AlSb (F-43m) with a substitutional cadmium concentration of 1.1×10²¹ cm⁻³ (6.25% of the aluminum sublattice), dopants: neutral and periodic, lattice: undoped r2SCAN+rVV10, site symmetry: -43m by r²SCAN (remark: not checked against measurements) → ⟨d$_{NN}$⟩ around Cd 2.761 Å, off-centre displacement of cadmium 0.00 Å, average distance from the original host atom to its nearest neighbors before substitution 2.667 Å
BP (F-43m) with a substitutional cadmium concentration of 1.3×10²¹ cm⁻³ (3.12% of the boron sublattice), ordered array of charge-neutral dopants, undoped r2SCAN cell parameters, dopant point group -43m by r²SCAN (remark: not checked against measurements) → ⟨d$_{NN}$⟩ around Cd 2.297 Å, off-centre displacement of cadmium 0.00 Å, average distance from the original host atom to its nearest neighbors before substitution 1.964 Å